Compound  Space group  Functional  ΔE$_f$ [eV atom⁻¹]
TlGeTe$_2$  I4/mcm  r2SCAN+rVV10  -0.18
GaAlSi2As2  Pmn21, no. 31  r2SCAN+rVV10  -0.33
Sc$_2$(CH$_2$O$_2$N)(OCN)(OH)$_3$F  P1  HSE06  -1.70
LaSiTe3  R-3  HSE06  -0.95